compound	space group	system	theory	remark	isotropic hyperfine coupling constant of ¹⁷⁷Hf [MHz]	dipolar ¹⁷⁷Hf hyperfine coupling constant T (A∥ = a_iso + 2T) [MHz]
monoclinic HfO2	P21/c	Ba on Hf's site next to interstitial Cu, charge 0, spin 1/2, about C1 symmetry, nucleus: Hf with 7 O at 2.05 to 2.30 Å, 3.8 Å from the atom with the most spin	PBEsol on HSE06 geometries	hardly checked against measurements for such a metal; the isotropic part lacks core polarization	4.92	1.27